reaction Ti(CH3NCH2)(N(CH3)2)2(Cp)* → Ti(N(CH3)2)2(Cp)* + CH3NCH2* on Si-terminated TiSi(210) (axes b < c < a) | rev-vdW-DF2 (remark: the barrier may be too low, as DFT didn't follow the whole path) | length of the breaking Ti-N bond in the transition state: 2.99 Å | rigid-slab imaginary frequency at the first-order saddle point, given as a positive number: 78 1/cm | q_ads(TS), net Bader charge: -0.53 e | zero-point energy correction to the forward activation energy: -0.03 eV